DFT results

Y2SeS2 in C2/m; HSE06 (remark: doubtful: it includes the strain energy of another functional's geometry); energy relative to the composition-weighted average of Y2Se3 and Y2S3 in their C2/m forms: -2.745 meV per atom
Y2Se2S in P-1; LDA (remark: doubtful: it includes the strain energy of another functional's geometry); energy relative to the composition-weighted average of Y2Se3 and Y2S3 in their C2/m forms: -1.693 meV per atom